* Si substituting for C close to the interface between SiO2 and 4H-SiC(11-20), at a depth of 6.8 Å in the 4H-SiC from interface 1, site bound to 4 Si: HSE06 (remark: one site in one model; this method missed its lab check) (+1/0) charge transition level above the VBM of 4H-SiC 0.27 eV, +1/0 transition level below the CBM of 4H-SiC 2.87 eV, +1/0 CTL referenced to the VBM of amorphous SiO2 2.65 eV, CTL (+1/0) depth below the a-SiO2 CBM 4.83 eV